DFT results

Formula & Symmetry & Case & Theory & Result \\
\hline
alpha-CsReO$_{4}$ & - & - & the Bethe-Salpeter equation (on r²SCAN's bands) & height of the lowest singlet exciton above the lowest triplet 590.7 meV; binding energy of the lowest singlet exciton by the Bethe-Salpeter equation 3.184 eV; height of the first bright exciton above the lowest singlet 386 meV; separation of the lowest singlet from the first that isn't dark 386 meV \\
MgI$_{2}$ & Pbcn & temperature: 300 & Boltzmann equation in PET-OMAD, on a structure that the potential relaxed and DFT didn't & mean lattice thermal conductivity at 300 K by the Boltzmann equation in a learned potential 0.99 W/(m K); lattice thermal conductivity in its best direction at 300 K by the Boltzmann equation in a learned potential 1.08 W/(m K); lattice thermal conductivity in its worst direction at 300 K by the Boltzmann equation in a learned potential 0.86 W/(m K); ratio of the best direction's lattice thermal conductivity to the worst's at 300 K by the Boltzmann equation in a learned potential 1.26; mean lattice thermal conductivity with one isotope of each element at 300 K by the Boltzmann equation in a learned potential 0.99 W/(m K); mean width of the phonons, as a share of their frequency, at 300 K by the Boltzmann equation in a learned potential 5.9 % \\